First-principles data

SrPd₅Sn₂ (Immm, No. 71) | r2SCAN | ε2^inter(0.5 eV) 81 | ε2^inter(0.75 eV) 41 | ε2^inter(1 eV) 31 | ε2^inter(1.25 eV) 25 | ε2^inter(1.5 eV) 23 | ε2^inter(2 eV) 17
Sc2WRuC3 (Cm) | r2SCAN | ε2^inter(3 eV) 11 | ε2^inter(5 eV) 9.7
Mn₂AuC (R3̄m, No. 166) | r2SCAN | ε2^inter(3 eV) 11 | ε2^inter(5 eV) 10
ZrFe4Au (F-43m) | r2SCAN | ε2^inter(3 eV) 13 | ε2^inter(5 eV) 8.8
Sr₂NiPdN (P4/mmm, No. 123) | r2SCAN | ε2^inter(0.5 eV) 22 | ε2^inter(0.75 eV) 7.0 | ε2^inter(1 eV) 9.8 | ε2^inter(1.25 eV) 9.5 | ε2^inter(1.5 eV) 11 | ε2^inter(2 eV) 14
Ba₂Ag₁₅Ga₂ (R3̄m, No. 166) | r2SCAN | ε2^inter(0.5 eV) 127 | ε2^inter(0.75 eV) 72 | ε2^inter(1 eV) 45 | ε2^inter(1.25 eV) 26 | ε2^inter(1.5 eV) 17 | ε2^inter(2 eV) 10
Fe₂Rh₅Pd (I4/mmm, No. 139) | r2SCAN | ε2^inter(0.5 eV) 113 | ε2^inter(0.75 eV) 77 | ε2^inter(1 eV) 65 | ε2^inter(1.25 eV) 56 | ε2^inter(1.5 eV) 50 | ε2^inter(2 eV) 40
Sr₂MgIr₃Sn₄ (P4̄m2, No. 115) | r2SCAN | ε2^inter(3 eV) 7.6 | ε2^inter(5 eV) 6.3
Y3RhPt2AlSn2 (Amm2) | r2SCAN | ε2^inter(3 eV) 17 | ε2^inter(5 eV) 8.6
HfTiSnC (P6₃mc, No. 186) | r2SCAN | ε2^inter(3 eV) 16 | ε2^inter(5 eV) 13
Y₃IrO (Cmcm, No. 63) | r2SCAN | ε2^inter(3 eV) 9.8 | ε2^inter(5 eV) 6.7
Y₅AgSi₂ (I4/mcm, No. 140) | r2SCAN | ε2^inter(3 eV) 7.8 | ε2^inter(5 eV) 7.4